First-principles data

Within PBEsol, BaSrCa2Zr2Ti2O12 (space group #160) (remark: doubtful: the cell and its end members may not have kept one structure) is found to have a ΔE_mix vs. R3m BaSr3Zr2Ti2O12 and R3m BaCa3Zr2Ti2O12 of 2.358 meV per atom.